{"compound": "PbZr2O6", "space_group": "P21/c", "method": "DFT (r2SCAN)", "shear modulus [GPa]": 64, "Young's modulus [GPa]": 170}